First-principles data

r²SCAN predicts that TiGaGe in Cmcm, No. 63 has a crystal density of 6.66 g/cc, an energy above the convex hull of competing phases of 17 meV/atom, a cohesive energy (E_coh) of 4.26 eV per atom and a density of states at the Fermi level of 0.50 per eV per atom.